When Fd-3m YPt2(111) on Pm-3m HfIr3(111) is calculated with r2SCAN+rVV10, the ideal work of separation is 4.25 J m-2, the d_min (film–substrate) is 2.60 angstrom and the contact potential difference Φ(YPt2) − Φ(HfIr3) is -1.20 eV.
When Pt3Si (Pnma) is calculated with r²SCAN, the incompressibility is 221 GPa.
When a Pt(100) [Fm-3m]/MgSc2S4(100) [Fd-3m] junction, coincidence cell 2 is calculated with r2SCAN+rVV10, the d_min (film–substrate) is 2.23 angstrom and the interface dipole barrier is 0.307 eV.
When GaN(10-10) [P6_3mc] contacted by CoSi(111) [P2_13] is calculated with r2SCAN+rVV10 with HSE06 band edges (remark: this method failed a lab check: a barrier's change between two metals on one substrate), the Schottky barrier height for electrons is 1.60 eV and the Schottky barrier height for holes is 1.60 eV.
When a Pd(110) [Fm-3m]/SiC(110) [F-43m] junction, coincidence cell 2 is calculated with r2SCAN+rVV10, the d_min (film–substrate) is 2.16 angstrom and the interface dipole barrier is -0.367 eV.
When AlGaAs2(100) [P-4m2] [zincblende (110)] on top of SnO2(100) [P4_2/mnm] is calculated with r2SCAN+rVV10 with HSE06 band edges, the valence-band edge of AlGaAs2 above that of SnO2 is 3.28 eV and the conduction-band edge of AlGaAs2 above that of SnO2 is 2.17 eV.
We ran r2SCAN+rVV10 on an YOF(0001) [R-3m]/GeSb2Te4(0001) [R-3m] junction and found that its ideal work of separation is 0.233 J m-2, its d_min (film–substrate) is 3.24 angstrom and its interface dipole barrier is 0.0535 eV.
We ran r2SCAN+rVV10 with HSE06 band edges on K2S(110) [Fm-3m] on top of InP(110) [F-43m] and found that its valence-band edge of K2S above that of InP is -1.19 eV and its conduction-band edge of K2S above that of InP is 0.783 eV.
When I4/mmm Rb2CaH4(001) on P-3m1 ZrS2(0001) is calculated with r2SCAN+rVV10, the ideal work of separation is 0.275 J m-2, the d_min (film–substrate) is 3.47 angstrom and the interface dipole barrier is -1.33 eV.
When PtGe in contact with Ga2AsSb(001) is calculated with r2SCAN with HSE06 band edges (remark: this method failed a lab check: a barrier's change between two contacts on one III–V crystal; this method failed a lab check: a barrier's change between two nitrides or other such compounds on Si or Ge), the Schottky barrier height for electrons is 0.174 eV and the Schottky barrier height for holes is 0.238 eV.
We ran r2SCAN+rVV10 on a Cr2AlC(10-10) [P6_3/mmc]/LaZn5(10-10) [P6/mmm] junction and found that its ideal work of separation is 2.57 J m-2, its d_min (film–substrate) is 2.55 angstrom and its contact potential difference Φ(Cr2AlC) − Φ(LaZn5) is 0.269 eV.
We ran r2SCAN+rVV10 on a SrN6(001) [Fddd]/ZnGa2Te4(001) [I-4] junction, coincidence cell 2 and found that its ideal work of separation is 0.371 J m-2, its d_min (film–substrate) is 2.03 angstrom and its interface dipole barrier is -0.361 eV.
When a NbN(100) [Fm-3m]/IrF3(11-20) [R-3c] junction is calculated with r2SCAN+rVV10, the d_min (film–substrate) is 2.00 angstrom.
We ran r2SCAN with HSE06 band edges on TiSi2 on Ga2AsSb(001) (remark: this method failed a lab check: a barrier's change between two contacts on one III–V crystal; this method failed a lab check: a barrier's change between two nitrides or other such compounds on Si or Ge) and found that its Schottky barrier height for electrons is 0.0847 eV and its Schottky barrier height for holes is 0.327 eV.
When RuS2(100) [Pa-3] contacted by Al(100) [Fm-3m] is calculated with r2SCAN+rVV10 with HSE06 band edges (remark: this method failed a lab check: a barrier's change between two metals on one substrate), the Schottky barrier height for electrons is 0.120 eV and the Schottky barrier height for holes is 1.63 eV.
We ran r2SCAN+rVV10 on the Fe(110)/GeO2(101) (rutile structure) interface and found that its interface spacing is 1.39 angstrom.
When a TiAl(101) [P4/mmm]/Ga2O3(0001) [R-3c] junction is calculated with r2SCAN+rVV10 (remark: this method failed a lab check: work of separation), the ideal work of separation is 1.91 J m-2.
When Im-3m W(111) on I4/mmm Ba4Sb2O(001) is calculated with r2SCAN+rVV10 (remark: this method failed a lab check: work of separation), the ideal work of separation is 1.40 J m-2.
When Y2O3(110) [Ia-3] contacted by CoPt(100) [P4/mmm] is calculated with r2SCAN+rVV10 with HSE06 band edges (remark: this method failed a lab check: a barrier's change between two metals on one substrate), the Schottky barrier height for electrons is 1.90 eV and the Schottky barrier height for holes is 3.78 eV.
When Al0.5Ga0.5P0.5625Sb0.4375/Ge on Cd0.625Mg0.375S(110) is calculated with HSE06 + spin-orbit coupling (remark: this method failed a lab check: barrier for electrons), the conduction-band edge of Ge above that of Al0.5Ga0.5P0.5625Sb0.4375 is -0.520 eV.
We ran r²SCAN on tetragonal La4Rh2Au (I-42d) and found that its average volume per atom is 27.2 A^3/atom.
We ran r²SCAN on monoclinic Y3Zr2N4 (C2/m) and found that its theoretical density is 6.09 g/cm³, its energy relative to competing phases is 42 meV per atom, its cohesive energy is 6.50 eV atom⁻¹ and its density of states at the Fermi energy is 0.29 per eV per atom.
When the GaSb0.875As0.125/Al0.0625Ga0.9375As0.4375Sb0.5625 heterojunction, coherently strained to (001)-oriented GaAs0.4375Sb0.5625 is calculated with HSE06 + spin-orbit coupling, the conduction-band edge of Al0.0625Ga0.9375As0.4375Sb0.5625 above that of GaSb0.875As0.125 is -0.210 eV, the valence-band edge of GaSb0.875As0.125 above that of Al0.0625Ga0.9375As0.4375Sb0.5625 is 0.329 eV, the calculated bandgap of GaSb0.875As0.125 is 0.642 eV and the calculated bandgap of Al0.0625Ga0.9375As0.4375Sb0.5625 is 0.762 eV.
When R-3c NdAlO3(10-14) on P-4m2 CdZnTe2(100) [zincblende (110)] is calculated with r2SCAN+rVV10 with HSE06 band edges (remark: 4f levels left out), the valence-band edge of NdAlO3 above that of CdZnTe2 is -3.00 eV and the conduction-band edge of NdAlO3 above that of CdZnTe2 is 1.15 eV.
We ran r2SCAN+rVV10 on a Ni3N(11-21) [P6_322]/CuBSe2(101) [I-42d] junction and found that its d_min (film–substrate) is 2.29 angstrom and its interface dipole barrier is 0.562 eV.
We ran r2SCAN+rVV10 on the Cu(001)/ZrO2(101) (tetragonal zirconia structure) interface and found that its interface spacing is 1.75 angstrom.
We ran r2SCAN+rVV10 with HSE06 band edges on MgAl2O4(110) [Fd-3m] on top of Ge(110) [Fd-3m] and found that its valence-band edge of MgAl2O4 above that of Ge is -4.61 eV and its conduction-band edge of MgAl2O4 above that of Ge is 1.99 eV.
We ran r2SCAN+rVV10 on Ia-3 Ho2O3(100) on P21/c TaON(100) and found that its ideal work of separation is 1.68 J m-2, its d_min (film–substrate) is 1.80 angstrom and its interface dipole barrier is -0.517 eV.
When a NdTe(100) [Fm-3m]/FeGa3(001) [P4_2/mnm] junction is calculated with r2SCAN+rVV10, the d_min (film–substrate) is 2.92 angstrom and the interface dipole barrier is -0.960 eV.
We ran r²SCAN on Ir3Mg on amorphous HfO2 (remark: a learned potential made the glass) and found that its work function of the separated electrode is 3.55 eV and its work of adhesion Wad for rigid separation is 2.98 J m-2.
When a PtCoO2(01-12) [R-3m]/Cu3TaTe4(110) [P-43m] junction is calculated with r2SCAN+rVV10 (remark: this method failed a lab check: work of separation), the ideal work of separation is 0.858 J m-2.
When the GaP0.6875As0.3125/In0.125Al0.0625Ga0.8125As heterojunction, coherently strained to (001)-oriented GaAs is calculated with HSE06 + spin-orbit coupling, the conduction-band edge of In0.125Al0.0625Ga0.8125As above that of GaP0.6875As0.3125 is -0.260 eV, the valence-band edge of GaP0.6875As0.3125 above that of In0.125Al0.0625Ga0.8125As is -0.209 eV, the calculated bandgap of GaP0.6875As0.3125 is 1.66 eV and the calculated bandgap of In0.125Al0.0625Ga0.8125As is 1.19 eV.